Simulation summary

GAM predicts that Mg2 Mn1 O6 W1 (space group P2_1/c) (in the ferromagnetic phase) has a formation enthalpy of -1.89 eV per atom.

SevenNet-l3i5 (machine-learned potential) gives O6 Sb2 Se1 (space group Ccce) a formation enthalpy of -0.90 eV per atom.

vdW-DF predicts that Al2 Ga1 In1 N3 P1 (space group Ima2) (remark: doubtful: it includes the strain energy of another functional's geometry) has a formation enthalpy of -0.62 eV per atom.

r2SCAN predicts that Ga4 In1 N3 Sb2 (space group Imm2) has a formation enthalpy of -0.08 eV per atom.

r2SCAN gives Bi2 C4 Li6 O16 S1 (space group Fd-3) a formation enthalpy of -1.65 eV per atom.

LDA predicts that As2 Cu1 K5 (space group R-3m) (remark: doubtful: it includes the strain energy of another functional's geometry) has a formation enthalpy of -0.38 eV per atom.

PBEsol gives Al4 Co3 Ru1 (space group Im-3m) a formation enthalpy of -0.64 eV per atom.

LDA gives Ir1 Pd1 Si2 (space group Pmc2_1) (remark: doubtful: it includes the strain energy of another functional's geometry) a formation enthalpy of -0.69 eV per atom.

MACE-MPA-0 (machine-learned potential) gives Ge4Sn2STe5 (space group P3m1) a formation enthalpy of -0.18 eV per atom.

PBEsol predicts that Y2InGa (space group P4/mmm) has a formation enthalpy of -0.59 eV per atom.

r²SCAN-L predicts that Al1 Ca1 F6 (space group Fm-3m) has a formation enthalpy of -3.28 eV per atom.

r2SCAN predicts that Al2 Ga3 In1 N6 (space group C222) has a formation enthalpy of -0.84 eV per atom.

WC predicts that Ca1 S3 Si1 (space group Pm-3m) has a formation enthalpy of -0.86 eV per atom.

PBEsol predicts that Ag3 Co2 Ir3 (space group Amm2) has a formation enthalpy of 0.35 eV per atom.

PBEsol gives Co7 Ge4 Ni1 (space group C2/m) a formation enthalpy of -0.19 eV per atom.

LDA predicts that Mo1 S4 Sn1 (space group Pmmn) has a formation enthalpy of -0.65 eV per atom.

HSE06 gives cubic double perovskite ScPb2TaO6 a formation enthalpy of -2.44 eV per atom.

r2SCAN predicts that Hg2 Li1 Mg3 (space group P4/mmm) has a formation enthalpy of -0.21 eV per atom.

HSE06 gives As2 Bi2 Ni2 Pd2 Zr3 (space group Pm) (remark: doubtful: it includes the strain energy of another functional's geometry) a formation enthalpy of -0.76 eV per atom.

SevenNet-l3i5 (machine-learned potential) predicts that Co1 Ni3 Ru6 (space group P4mm) has a formation enthalpy of 0.16 eV per atom.

HSE06 gives Cs2 Pb1 S4 Zn2 (space group C2/m) a formation enthalpy of -0.97 eV per atom.

PET-OMAD-S (machine-learned potential) gives C1 Si1 Sn2 (space group R3m) a formation enthalpy of 0.42 eV per atom.

MACE-MPA-0 (machine-learned potential) gives Hf2Zr2RuRh3 (space group P1) a formation enthalpy of -0.76 eV per atom.

r2SCAN gives Au2 Sr1 Zn2 (space group P4/nmm) a formation enthalpy of -0.55 eV per atom.